First-principles data

* Ru5V7 (space group Cmmm): DFT (r2SCAN) V 3d orbital occupancy per atom 3.8, barycentre of the filled part of the V 3d band referenced to the Fermi energy -2.49 eV, Ru 4d orbital occupancy per atom 7.3, barycentre of the filled part of the Ru 4d band referenced to the Fermi energy -3.59 eV
* Fe2TaGe (space group Fm-3m): DFT (r2SCAN) Ge 4p orbital occupancy per atom 3.1, barycentre of the filled part of the Ge 4p band referenced to the Fermi energy -4.85 eV
* ZnK2Si4O10 (space group P212121): DFT (r2SCAN) O 2p orbital occupancy per atom 5.2, centre of gravity of the occupied O 2p states with respect to the top of the valence band -2.76 eV
* Ni7Sc (space group Fm-3m): DFT (r2SCAN) Sc 3d orbital occupancy per atom 2.2, barycentre of the filled part of the Sc 3d band referenced to the Fermi energy -3.10 eV, Ni 3d orbital occupancy per atom 8.8, barycentre of the filled part of the Ni 3d band referenced to the Fermi energy -2.16 eV
* InSbSe3 (space group Pnma): r²SCAN+rVV10 In 5s orbital occupancy per atom 1.0, centre of gravity of the occupied In 5s states with respect to the top of the valence band -5.61 eV, In 5p orbital occupancy per atom 1.6, Sb 5s orbital occupancy per atom 1.9, centre of gravity of the occupied Sb 5s states with respect to the top of the valence band -8.21 eV, Sb 5p orbital occupancy per atom 2.5
* niahite (NH4MnPO4·H2O): r²SCAN+U+rVV10 N 2p orbital occupancy per atom 4.2, centre of gravity of the occupied N 2p states with respect to the top of the valence band -8.43 eV, H 1s orbital occupancy per atom 0.4, centre of gravity of the occupied H 1s states with respect to the top of the valence band -8.59 eV, Mn 3d orbital occupancy per atom 5.2, centre of gravity of the occupied Mn 3d states with respect to the top of the valence band -2.04 eV
* Co2Si3 (space group P-3m1): DFT (r2SCAN) Co 3d orbital occupancy per atom 8.1, barycentre of the filled part of the Co 3d band referenced to the Fermi energy -3.01 eV, Si 3p orbital occupancy per atom 2.8, barycentre of the filled part of the Si 3p band referenced to the Fermi energy -5.86 eV
* InMn3Tl4F12 (space group Im-3m): r²SCAN+U In 5s orbital occupancy per atom 0.9, centre of gravity of the occupied In 5s states with respect to the top of the valence band -4.46 eV, In 5p orbital occupancy per atom 0.6, centre of gravity of the occupied In 5p states with respect to the top of the valence band -7.77 eV, F 2p orbital occupancy per atom 5.6, centre of gravity of the occupied F 2p states with respect to the top of the valence band -6.44 eV
* PaSe2I2 (space group C2/m): r²SCAN+rVV10 Pa 6d orbital occupancy per atom 2.6, Pa 5f orbital occupancy per atom 1.8, centre of gravity of the occupied Pa 5f states with respect to the top of the valence band -1.38 eV, Se 4p orbital occupancy per atom 4.1, centre of gravity of the occupied Se 4p states with respect to the top of the valence band -3.65 eV, I 5p orbital occupancy per atom 5.1
* SnNi4La2Ge3 (space group P-4m2): DFT (r2SCAN) La 5d orbital occupancy per atom 2.3, barycentre of the filled part of the La 5d band referenced to the Fermi energy -2.73 eV, La 4f orbital occupancy per atom 0.2, barycentre of the filled part of the La 4f band referenced to the Fermi energy -1.82 eV, Ni 3d orbital occupancy per atom 8.9, barycentre of the filled part of the Ni 3d band referenced to the Fermi energy -1.90 eV
* HfRh2IrB (space group P4/mmm): DFT (r2SCAN) Hf 5d orbital occupancy per atom 2.6, barycentre of the filled part of the Hf 5d band referenced to the Fermi energy -3.78 eV, Rh 4d orbital occupancy per atom 8.3, barycentre of the filled part of the Rh 4d band referenced to the Fermi energy -3.50 eV, Ir 5d orbital occupancy per atom 8.0, barycentre of the filled part of the Ir 5d band referenced to the Fermi energy -3.87 eV
* Rh2La4I (space group R-3m): r²SCAN+rVV10 La 5d orbital occupancy per atom 2.0, barycentre of the filled part of the La 5d band referenced to the Fermi energy -2.12 eV, La 4f orbital occupancy per atom 0.2, barycentre of the filled part of the La 4f band referenced to the Fermi energy -2.44 eV, Rh 4d orbital occupancy per atom 8.3, barycentre of the filled part of the Rh 4d band referenced to the Fermi energy -2.94 eV
* Pd3AuBi8 (space group R-3): r²SCAN+rVV10 Bi 6p orbital occupancy per atom 3.1, barycentre of the filled part of the Bi 6p band referenced to the Fermi energy -2.88 eV
* Na2ZnPO5H (space group P21/c): DFT (r2SCAN) O 2p orbital occupancy per atom 5.2, centre of gravity of the occupied O 2p states with respect to the top of the valence band -2.45 eV
* RuCdLiF6 (space group P-31c): DFT (r2SCAN) Cd 4d orbital occupancy per atom 10, centre of gravity of the occupied Cd 4d states with respect to the top of the valence band -7.92 eV, Ru 4d orbital occupancy per atom 6.0, centre of gravity of the occupied Ru 4d states with respect to the top of the valence band -2.34 eV, F 2p orbital occupancy per atom 5.7, centre of gravity of the occupied F 2p states with respect to the top of the valence band -5.38 eV
* CoFeAs6 (space group C2/m): DFT (r2SCAN) Fe 3d orbital occupancy per atom 6.9, barycentre of the filled part of the Fe 3d band referenced to the Fermi energy -1.93 eV, Co 3d orbital occupancy per atom 7.9, barycentre of the filled part of the Co 3d band referenced to the Fermi energy -1.89 eV, As 4s orbital occupancy per atom 1.7, barycentre of the filled part of the As 4s band referenced to the Fermi energy -10.95 eV
* In5HfMg4 (space group P4/mmm): DFT (r2SCAN) Hf 5d orbital occupancy per atom 3.1, barycentre of the filled part of the Hf 5d band referenced to the Fermi energy -1.84 eV, In 5s orbital occupancy per atom 1.3, barycentre of the filled part of the In 5s band referenced to the Fermi energy -5.66 eV, In 5p orbital occupancy per atom 2.7, barycentre of the filled part of the In 5p band referenced to the Fermi energy -3.10 eV
* SnMn2Rb3Cl9 (space group P-3m1): r²SCAN+U+rVV10 Rb 4p orbital occupancy per atom 6.0, centre of gravity of the occupied Rb 4p states with respect to the top of the valence band -10.43 eV, Mn 3d orbital occupancy per atom 5.2, centre of gravity of the occupied Mn 3d states with respect to the top of the valence band -3.56 eV, Sn 5s orbital occupancy per atom 1.9, centre of gravity of the occupied Sn 5s states with respect to the top of the valence band -4.62 eV
* Hf4In2CN (space group P-3m1): DFT (r2SCAN) C 2p orbital occupancy per atom 3.3, barycentre of the filled part of the C 2p band referenced to the Fermi energy -3.75 eV, N 2p orbital occupancy per atom 4.0, barycentre of the filled part of the N 2p band referenced to the Fermi energy -6.00 eV
* U3InNa3Se8 (space group R-3m): r²SCAN+rVV10 In 5s orbital occupancy per atom 1.0, barycentre of the filled part of the In 5s band referenced to the Fermi energy -6.41 eV, In 5p orbital occupancy per atom 1.5, U 6d orbital occupancy per atom 2.2, U 5f orbital occupancy per atom 3.0, barycentre of the filled part of the U 5f band referenced to the Fermi energy -0.84 eV
* UCs2Br2Cl4 (space group I4/mmm): r²SCAN+U Cs 5p orbital occupancy per atom 6.0, centre of gravity of the occupied Cs 5p states with respect to the top of the valence band -7.30 eV, U 6d orbital occupancy per atom 2.2, U 5f orbital occupancy per atom 2.8, centre of gravity of the occupied U 5f states with respect to the top of the valence band -0.73 eV, Br 4p orbital occupancy per atom 5.4
* K3Os2P3 (space group P21/m): DFT (r2SCAN) K 3p orbital occupancy per atom 6.0, barycentre of the filled part of the K 3p band referenced to the Fermi energy -15.54 eV, Os 5d orbital occupancy per atom 7.2, barycentre of the filled part of the Os 5d band referenced to the Fermi energy -3.29 eV, P 3p orbital occupancy per atom 3.9, barycentre of the filled part of the P 3p band referenced to the Fermi energy -3.81 eV
* Nb2WTe4Se2 (space group R3m): r²SCAN+rVV10 Nb 4d orbital occupancy per atom 4.3, barycentre of the filled part of the Nb 4d band referenced to the Fermi energy -2.22 eV, W 5d orbital occupancy per atom 4.9, barycentre of the filled part of the W 5d band referenced to the Fermi energy -3.20 eV, Te 5s orbital occupancy per atom 1.8, barycentre of the filled part of the Te 5s band referenced to the Fermi energy -11.08 eV
* YLi3S3 (space group R-3): DFT (r2SCAN) Y 4d orbital occupancy per atom 1.8, S 3p orbital occupancy per atom 5.1, centre of gravity of the occupied S 3p states with respect to the top of the valence band -1.49 eV